Simulation summary

We ran WC on the (010) facet of orthorhombic C2 Hf1 Nb1 (space group #59) (6.9 Å film) and found that its mean density of states in a window of roughly ±0.2 eV centred on E<sub>F</sub> is 0.279 states/eV per atom.